Calculated properties

SrAg8In4 (I4/mmm)
functional: r2SCAN
formation energy per atom: -0.11 eV/atom

larnite (Ca2SiO4), neutral O-site vacancy, oxygen-rich environment
functional: r2SCAN
formation energy E_f: 5.99 eV

TaNb2Te6 (C2/m), (20-1) surface
functional: r2SCAN+D4
specific surface energy: 0.19 J m-2

Mg31 P32 Pb1 Ru32 (Cm, no. 8)
functional: r2SCAN
formation energy per atom: -0.67 eV/atom

Co9GaB8C (Cmcm), no spin
functional: r2SCAN
mean atomic volume: 8.1 Å3/atom

Ga1 P1
functional: QSGW
lowest direct quasiparticle bandgap at the QSGW level: 3.07 eV
expt.: smallest direct gap 2.74 eV

Ba3 O6 Ru1 (P21/c, no. 14), (001)-oriented surface
functional: r2SCAN+rVV10
specific surface energy: 0.77 J m-2

C3 Ga1 V4 (P63/mmc, no. 194)
functional: r2SCAN
surface energy of the most stable facet and termination in the C-rich limit: 2.02 J m-2
electron work function for the energetically most favorable surface orientation and termination in the carbon-rich limit: 4.23 eV

O60 Sn1 Ti23 Zn12 (Cm, no. 8)
functional: HSE06
theoretical Eg (with SOC): 4.43 eV

Fe4 Ga1 Mn1 (P-1, no. 2), (10-1)-oriented surface
functional: r2SCAN
specific surface energy: 1.92 J m-2

O5 Ti2 V1 (C2/c, no. 15)
functional: r2SCAN+U
FM stabilisation energy against the most favourable competing order: -3.9 meV per magnetic atom

ordered Mg0.4Cd0.2Zn0.4Te (I-4m2, no. 119), As atom occupying a Te lattice site
functional: r2SCAN+rVV10, against HSE06's band edges
acceptor ionization energy ΔEA from the valence band edge: 0.52 eV
min(ET − EV, EC − ET) for the deepest defect level: 0.52 eV

Lu3AlO6 (R-3)
functional: r2SCAN+rVV10
total magnetic moment per atom: 0.00 μB per atom

As2 Cr1 Cu1 S6 (P21/c, no. 14)
functional: r2SCAN+rVV10
remark: the magnetic order is undecided
total magnetic moment per atom: 0.30 μB per atom

olivine-type Mg2GeSe4
functional: HSE06
theoretical Eg (direct): 2.54 eV
theoretical Eg (with SOC): 2.28 eV
expt.: band gap 2.02 eV (orthorhombic, single crystal)

In1 Sb1 Se3 (Cmc21, no. 36)
functional: G0W0 from r2SCAN (with r2SCAN's spin-orbit coupling added)
smallest direct bandgap in single-shot GW (G₀W₀) with spin–orbit effects: 1.62 eV
theoretical G0W0+SOC direct–fundamental gap difference: 0.26 eV

Ba3Ti3O8 (P-1)
functional: r2SCAN+U
theoretical Eg (direct): 0.53 eV

Cu23 Lu24 O72 Y1 (P-1, no. 2)
functional: r2SCAN+U
total magnetic moment per atom: 0.00 μB per atom

Li1 Ni1 O4 P1 (Pnma, no. 62)
functional: r2SCAN+rVV10
shear modulus: 70 GPa
modulus of elasticity: 176 GPa

Ge15 Hf24 V1 (Imm2, no. 44)
functional: r2SCAN
mean atomic volume: 18.8 Å3/atom

Ag6 Ba1 Sn2 (P4/mmm, no. 123), neutral Sn-site vacancy
functional: r2SCAN+rVV10
change in total cell magnetization due to one vacancy: 0.00 Bohr magnetons

In3Se2S2 (C2/m)
functional: r2SCAN
elongation of the equilibrium morphology: 1.33
flatness of the crystal's equilibrium form: 1.53
proportion of the equilibrium particle surface occupied by the dominant facet type: 25 %
weighted surface energy γ̄ (Wulff shape): 0.232 J m-2
5 nm particle formation energy: -0.623 eV/atom
sphericity of the Wulff shape: 0.88

Hf3ZrN (Cm), (20-1) surface
functional: r2SCAN
specific surface energy: 2.19 J m-2

maslovite (BiPtTe), (201)-oriented surface
functional: r2SCAN
specific surface energy: 0.58 J m-2

ordered AuIn0.5Ga0.5 (P21/m, no. 11)
functional: r2SCAN+rVV10
volumetric mass density: 12.56 g/cc
formation energy ΔEcp relative to the most competing phases: 14 meV atom⁻¹
cohesive energy (E_coh): 3.55 eV/atom
DOS at EF: 0.27 per eV per atom

O7 Si2 Sr1 Zr1 (P21/c, no. 14)
functional: r2SCAN
volumetric mass density: 3.91 g/cc
formation energy ΔEcp relative to the most competing phases: 9 meV atom⁻¹
cohesive energy (E_coh): 6.68 eV/atom

Al31 Bi16 Ir1 Sb16 (C2, no. 5), (11-1)-oriented surface
functional: r2SCAN+rVV10
specific surface energy: 0.64 J m-2

B3 Mo3 Ni1 (Cmcm, no. 63), (113)-oriented surface, spin polarisation off
functional: r2SCAN
specific surface energy: 3.06 J m-2

Hf4BN3 (Pm-3m), (100) surface
functional: RPBE
DFT-RPBE adsorption energy E_ads of H: -0.22 eV
DFT-RPBE adsorption energy E_ads of S: -1.71 eV
difference in energy of adsorption (H minus S) at the GGA-RPBE level: 1.49 eV

C4 Hf1 Ta3 (Pm-3m, no. 221)
functional: r2SCAN
incompressibility: 316 GPa

La2HgO2S2 (P42/nmc)
functional: HSE06
theoretical VBM–CBM gap: 2.65 eV

Cs1 Na1 O3 Ti1 (Cmcm, no. 63)
functional: HSE06
theoretical Eg (direct): 5.22 eV
theoretical Eg (with SOC): 5.16 eV